We ran MACE-MPA-0 (machine-learned potential) on In5NP2As2 [R3m] ((0001) plane strained biaxially by -2.4%) and found that its wavenumber of the lowest-lying optical phonon at the Brillouin zone centre (negative if imaginary) is 32.39 cm⁻¹.
We ran DFT-PBEsol on CsLaLuF7 [Amm2] and found that its wavenumber of the lowest-lying optical phonon at the Brillouin zone centre (negative if imaginary) is 41.34 cm⁻¹, its average high-frequency dielectric constant is 2.350 and its directionally averaged long-wavelength refractive index is 1.533.
We ran DFT-r2SCAN on AgCd2InO4 [I-42m] (fixed AgZn2InO4 cell) and found that its wavenumber of the lowest-lying optical phonon at the Brillouin zone centre (negative if imaginary) is -91.41 cm⁻¹.
We ran DFT-r2SCAN on FeNi4 [Immm] and found that its wavenumber of the lowest-lying optical phonon at the Brillouin zone centre (negative if imaginary) is 125.9 cm⁻¹.
When ordered InP0.4Sb0.6 [I-4m2] is calculated with PET-MAD-S 1.6 (machine-learned potential), the wavenumber of the lowest-lying optical phonon at the Brillouin zone centre (negative if imaginary) is 36.96 cm⁻¹, the Tr(κL)/3 at room temperature is 10.69 W m⁻¹ K⁻¹, the lattice thermal conductivity κ⊥ (normal to c) at room temperature is 12.23 W m⁻¹ K⁻¹ and the direction-averaged lattice contribution to the thermal conductivity at room temperature with every element isotopically pure is 10.73 W m⁻¹ K⁻¹.
When CrAs2 [C2/m] (+4.5% [001] uniaxial strain) is calculated with DFT-PBEsol, the wavenumber of the lowest-lying optical phonon at the Brillouin zone centre (negative if imaginary) is 124.1 cm⁻¹.
When TaMoVCrC2 [P4mm] is calculated with HSEsol, the wavenumber of the lowest-lying optical phonon at the Brillouin zone centre (negative if imaginary) is 154.7 cm⁻¹.
When Hf2ZrS2Se4 [C2/m] (-3% equibiaxial strain in (001), other strain components zero) is calculated with r2SCAN+D3(BJ), the wavenumber of the lowest-lying optical phonon at the Brillouin zone centre (negative if imaginary) is 58.62 cm⁻¹.